We ran HSE on a neutral Ge-on-Pb antisite in Ag2PbGeS4 (Ama2) (32-atom cell, from the pure elements) (remark: doubtful: it includes the strain energy of another functional's geometry) and found that its E_f is 1.09 eV.

When a neutral Y vacancy in YCu3P2 (P-1) (24-atom cell, from the pure elements) is calculated with GGA-PBEsol, the E_f is 3.28 eV.

When a neutral Te vacancy (site 2 of 7) in HgZn6Te7 (P1) (28-atom cell, from the pure elements) is calculated with r2SCAN+D3(BJ)-ATM, the E_f is 3.38 eV.

When a neutral Pd monovacancy (V_Pd) (site 3 of 3) in Pd5Ag4Zn (P4/mmm) (40 atoms per supercell, pure elements as reference) is calculated with r²SCAN, the E_f is 1.20 eV.

When a neutral Rh monovacancy (V_Rh) in RhZnSb (F-43m) (24 atoms per supercell, pure elements as reference) is calculated with r²SCAN, the E_f is 1.25 eV.

When a neutral O monovacancy (V_O) (site 3 of 3) in BaSe2O5 (C2/c) (32 atoms per supercell, pure elements as reference) is calculated with MACE-MPA-0 (machine-learned potential) (remark: doubtful: it includes the strain energy of another functional's geometry), the E_f is 2.64 eV.

We ran r²SCAN on a neutral Bi monovacancy (V_Bi) (6-fold site) in a sheet of Bi2Te3 (30-atom simulation cell, Bi-rich chemical potentials) (remark: doubtful) and found that its E_f is 2.41 eV.

When a neutral P monovacancy (V_P) (next to 4 Al) in GaAl2P3 (P63mc) (36 atoms per supercell, pure elements as reference) is calculated with GGA-PBEsol, the E_f is 4.01 eV.

When a neutral Sn monovacancy (V_Sn) (next to 4 Ge) in Sn4Ge3Si3 (Cm) (30 atoms per supercell, pure elements as reference) is calculated with GGA-PBEsol, the E_f is 0.01 eV.

We ran PET-OMat-S (machine-learned potential) on a neutral Ru monovacancy (V_Ru) (14-fold site) in Ru5Si3 (P63/mcm) (32-atom simulation cell, Ru-rich chemical potentials) and found that its E_f is 0.04 eV.

When a neutral As monovacancy (V_As) (site 1 of 7) in InGa5AlAs7 (R3m) (42 atoms per supercell, pure elements as reference) is calculated with r²SCAN (remark: doubtful: the cells may differ in a second way, such as a distortion that only some of them made, so their differences needn't come from the stated change), the E_f is 3.69 eV.

When a neutral S monovacancy (V_S) in Mg2STe (R3m) (64 atoms per supercell, pure elements as reference) is calculated with r2SCAN+D3(BJ), the E_f is 5.00 eV.

We ran r²SCAN on a neutral La monovacancy (V_La) in MgLa2YN (P4/mmm) (30 atoms per supercell, pure elements as reference) and found that its E_f is 2.24 eV.

We ran HSE06+D3(BJ) on a neutral Bi-on-In antisite (Bi_In) (site 1 of 3) in BiIn3Sb2Te9 (P1) (30 atoms per supercell, pure elements as reference) (remark: doubtful: it includes the strain energy of another functional's geometry) and found that its E_f is 0.18 eV.

We ran r2SCAN+D3(BJ)-ATM on neutral H in an interstitial position (H_i) in BiSF (Pnma) (24 atoms per supercell, pure elements as reference) and found that its E_f is 1.56 eV.

We ran rev-vdW-DF2 on a neutral S-on-Re antisite (site 1 of 2) in Mo3Re2S7Te3 (Cm) (30-atom cell, from the pure elements) (remark: doubtful: it includes the strain energy of another functional's geometry) and found that its E_f is 2.08 eV.